First-principles data

With r2SCANh, we obtain for tetragonal zinc orthotitanate an ε∞ of 4.51, a lowest zone-centre optical mode frequency of 90 1/cm and a frequency of the highest optical mode at the Γ point (LO–TO splitting included) of 740 1/cm.
With r2SCAN, we obtain for the (101) surface of RbNbS5 in P21/c an E_surf of 0.17 J/m2.
With r2SCAN, we obtain for the manganese cobalt phosphide MnCoP2 in Pmc21, orthorhombic a highest magnetic moment on any atom of 1.79 μB, a Js of 0.00 T, an absolute value of the spin polarization at EF of 0.00 % and an energy of the lowest non-ferromagnetic order relative to the ferromagnetic state of -6 meV per magnetic atom.
Calculations on the hafnium manganese germanide HfMnGe in P-62m, hexagonal with r2SCAN yield a volumetric mass density of 10.23 g/cm^3, a formation energy with respect to competing phases of -129 meV atom⁻¹, an atomization energy per atom of 5.12 eV atom⁻¹ and an electronic density of states at the Fermi level N(EF) of 0.39 per eV per atom.
With r2SCAN, we obtain for the (11-21) facet of intermetallic ThPtGa in P-62m, hexagonal an E_surf of 1.34 J/m2.
Calculations on SrNb2O6 (strontium metaniobate) in C2/c, monoclinic with r2SCAN+rVV10 yield an E_f of -3.11 eV atom⁻¹.
With r2SCAN+rVV10, we obtain for the (110) facet of KSbS2 in C2/c, monoclinic an E_surf of 0.27 J/m2.
Calculations on the lanthanum molybdenum oxide La3MoO7 in Pmn21, orthorhombic with r2SCAN+U yield an E_f of -3.31 eV atom⁻¹.